Computed values

Compound; Symmetry; Case; Functional; Remark; Result
NbTiO4(100) surface; I-4m2; 7.9 Å thick layer; r2SCAN meta-GGA; doubtful; DOS within ~0.2 eV of E_F 0.224 states/eV per atom
PtGe4(100) surface; P4/nbm; 12.0 Å thick layer; DFT (PBEsol); -; DOS within ~0.2 eV of E_F 0.445 states/eV per atom
Al4CuRu(11-20) surface; R-3m; 4.1 Å thick layer; r2SCAN meta-GGA; -; DOS within ~0.2 eV of E_F 0.738 states/eV per atom
In2Zn; I4/mcm; -; DFT (PBE); -; DOS within ~0.2 eV of E_F 0.395 states/eV per atom
MnP-type zirconium monotelluride(010) surface; Pnma; 9.3 Å thick layer; DFT-LDA; -; DOS within ~0.2 eV of E_F 0.719 states/eV per atom
lithium cuprate; Immm; -; SCAN; -; DOS within ~0.2 eV of E_F 0.606 states/eV per atom
RuMo; P-6m2; -; PW91; -; "DOS within ~0.2 eV of E_F 0.927 states/eV per atom; ⟨v_F⟩ 4.960 10⁵ m/s"
TiCoNiSi2; I-4m2; (100) surface, 5.4 Å film; DFT (PBE); -; DOS within ~0.2 eV of E_F 1.171 states/eV per atom
hafnium nitride(10-10) surface; P63/mmc; 13.6 Å thick layer; DFT (PBE); -; DOS within ~0.2 eV of E_F 0.336 states/eV per atom
PdBi; P63/mmc; -; DFT (PBE); -; DOS within ~0.2 eV of E_F 0.467 states/eV per atom
Pt2Nb(010) surface; Immm; 4.0 Å thick layer; DFT (PBE); -; DOS within ~0.2 eV of E_F 0.721 states/eV per atom
Al12Mo(001) surface; Im-3; 3.8 Å thick layer; r2SCAN meta-GGA; -; DOS within ~0.2 eV of E_F 0.629 states/eV per atom
Zr2CN(110) surface; P4/mmm; 13.8 Å thick layer; DFT-LDA; -; DOS within ~0.2 eV of E_F 0.260 states/eV per atom
AlCuCo(110) surface; F-43m; 9.7 Å thick layer; r2SCAN meta-GGA; -; "DOS within ~0.2 eV of E_F 0.834 states/eV per atom; spin polarization ratio near the Fermi energy -51.49 %; largest atomic spin magnetic moment 1.604 Bohr magnetons"
θ-CuAl2(101) surface; -; 3.8 Å thick layer; WC; -; DOS within ~0.2 eV of E_F 0.505 states/eV per atom
GaInNAs; P3m1; -; RPBE+D3; -; DOS within ~0.2 eV of E_F 0.102 states/eV per atom
CoNi2Al3; P-3m1; -; r2SCAN meta-GGA; -; DOS within ~0.2 eV of E_F 0.640 states/eV per atom
ZnPdTi2(110) surface; P4mm; 9.0 Å thick layer; DFT (PBE); -; DOS within ~0.2 eV of E_F 0.802 states/eV per atom
strontium subnitride(11-20) surface; R-3m; 3.8 Å thick layer; DFT (PBE); doubtful: the average over energy may be far from the value at the Fermi level itself, and can even change the other way; DOS within ~0.2 eV of E_F 0.370 states/eV per atom
Nb2TiCN2; Imm2; -; optB88-vdW; -; DOS within ~0.2 eV of E_F 0.349 states/eV per atom
ZrGa2-type Al2Ti(010) surface; -; 18.1 Å thick layer; DFT (PBEsol); -; DOS within ~0.2 eV of E_F 0.461 states/eV per atom
tricobalt boride(001) surface; Pnma; 4.3 Å thick layer; r2SCAN+rVV10; -; "DOS within ~0.2 eV of E_F 0.704 states/eV per atom; spin polarization ratio near the Fermi energy -60.92 %; largest atomic spin magnetic moment 1.817 Bohr magnetons"
AlYSi(110) surface; Cmcm; 11.2 Å thick layer; DFT-LDA; -; DOS within ~0.2 eV of E_F 0.455 states/eV per atom
tetragonal BaFe2As2; I4/mmm; (101) surface, 7.6 Å film; DFT (PBE); doubtful; DOS within ~0.2 eV of E_F 1.071 states/eV per atom
W2TaSi6(100) surface; C2/m; 15.8 Å thick layer; r2SCAN+SOC; -; DOS within ~0.2 eV of E_F 0.380 states/eV per atom
HfVSe4; C2/m; sheet, 2 layers; PBE+D3(BJ); -; "DOS within ~0.2 eV of E_F 0.445 states/eV per atom; spin polarization ratio near the Fermi energy 75.60 %; largest atomic spin magnetic moment 1.215 Bohr magnetons"
WGeSi; I4mm; (110) surface, 4.6 Å film; revPBE; -; DOS within ~0.2 eV of E_F 0.923 states/eV per atom
TaS; P-6m2; (11-20) surface, 9.8 Å film; BLYP; -; DOS within ~0.2 eV of E_F 0.671 states/eV per atom
B2 MoTa; -; -; DFT (PBEsol); -; "DOS within ~0.2 eV of E_F 0.591 states/eV per atom; ⟨v_F⟩ 8.008 10⁵ m/s"
Al4TaTi(010) surface; Amm2; 5.9 Å thick layer; DFT (PBE); -; DOS within ~0.2 eV of E_F 0.612 states/eV per atom
marcasite iron ditelluride(001) surface; -; 5.8 Å thick layer; DFT (PBE); doubtful; DOS within ~0.2 eV of E_F 1.270 states/eV per atom
PdCo(11-20) surface; R-3m; 5.4 Å thick layer; DFT (PBE); -; "DOS within ~0.2 eV of E_F 1.286 states/eV per atom; spin polarization ratio near the Fermi energy -78.14 %; largest atomic spin magnetic moment 2.031 Bohr magnetons"